NpS2 (space group P4/nmm), (001) surface, 22.4 Å film | HISS (remark: doubtful: this k-mesh is coarse for a metal) | E_vac − EF: 5.64 eV